Computed values

At the DFT (r2SCAN) level, Sc6WBi2 in P-62m, No. 189 shows a nearest-neighbour Sc–W distance of 2.75 Å and a nearest-neighbour Sc–Bi distance of 3.03 Å. According to DFT (r2SCAN), Fe2Rh9Ir in P4/mmm, No. 123 has a nearest-neighbour Fe–Rh distance of 2.64 Å, a shortest Rh–Rh distance of 2.67 Å and a nearest-neighbour Rh–Ir distance of 2.68 Å. At the DFT (r2SCAN) level, Fr2LiMnH6 in P-3m1, No. 164 shows a nearest-neighbour Mn–H distance of 1.67 Å, a nearest-neighbour Li–H distance of 1.99 Å and a nearest-neighbour Fr–H distance of 3.22 Å. According to DFT (r2SCAN), La2CF2 in P-3m1 has a nearest-neighbour La–F distance of 2.55 Å and a nearest-neighbour La–C distance of 2.72 Å. According to DFT (r2SCAN), Gd2Au in Pnma, No. 62 has a nearest-neighbour Gd–Au distance of 2.94 Å. At the r2SCAN+rVV10 level, Na3Pm3HfS8 in R-3m, No. 166 shows a nearest-neighbour Hf–S distance of 2.58 Å, a nearest-neighbour Pm–S distance of 2.79 Å and a nearest-neighbour Na–S distance of 2.88 Å. According to r2SCAN+rVV10, C12H12NaO12Tb in C2221, No. 20 has a nearest-neighbour H–O distance of 0.97 Å, a nearest-neighbour H–C distance of 1.08 Å, a nearest-neighbour C–O distance of 1.25 Å, a shortest C–C distance of 1.38 Å, a nearest-neighbour Tb–O distance of 2.29 Å and a nearest-neighbour Na–O distance of 2.31 Å. At the DFT (r2SCAN) level, Ba3Mg4Sn4 in Immm, No. 71 shows a shortest Sn–Sn distance of 2.94 Å, a nearest-neighbour Mg–Sn distance of 2.98 Å and a nearest-neighbour Ba–Sn distance of 3.57 Å. At the DFT (r2SCAN) level, Nb4MoRu3 in Pmmm, No. 47 shows a nearest-neighbour Nb–Ru distance of 2.69 Å and a nearest-neighbour Nb–Mo distance of 2.72 Å. According to DFT (r2SCAN), SrCu2Si in Pmmn, No. 59 has a shortest Cu–Cu distance of 2.43 Å, a nearest-neighbour Cu–Si distance of 2.45 Å and a nearest-neighbour Sr–Cu distance of 3.02 Å. At the DFT (r2SCAN) level, Ca2PbUO6 in R3, No. 146 shows a nearest-neighbour U–O distance of 2.09 Å, a nearest-neighbour Ca–O distance of 2.30 Å and a nearest-neighbour Pb–O distance of 2.43 Å. At the r2SCAN+rVV10 level, La6SbP3S2 in C2/m, No. 12 shows a nearest-neighbour La–P distance of 2.94 Å, a nearest-neighbour La–S distance of 3.01 Å and a nearest-neighbour La–Sb distance of 3.14 Å. At the r2SCAN+rVV10 level, AlSbSe3 in Cmc21, No. 36 shows a nearest-neighbour Al–Se distance of 2.34 Å and a nearest-neighbour Sb–Se distance of 2.69 Å. According to r2SCAN+rVV10, C17H14Cl2N2O2 in P-1, No. 2 has a nearest-neighbour H–O distance of 0.98 Å, a nearest-neighbour H–N distance of 1.03 Å, a nearest-neighbour C–H distance of 1.08 Å, a nearest-neighbour C–O distance of 1.27 Å, a nearest-neighbour C–N distance of 1.32 Å and a shortest C–C distance of 1.37 Å. At the DFT (r2SCAN) level, KBi(SO4)Cl2 in P212121, No. 19 shows a nearest-neighbour S–O distance of 1.47 Å, a nearest-neighbour Bi–O distance of 2.36 Å, a nearest-neighbour Bi–Cl distance of 2.51 Å and a nearest-neighbour K–O distance of 2.78 Å. At the DFT (r2SCAN) level, Sc2W3Si4 in P21/c, No. 14 shows a shortest Si–Si distance of 2.43 Å, a nearest-neighbour W–Si distance of 2.50 Å and a nearest-neighbour Sc–Si distance of 2.69 Å.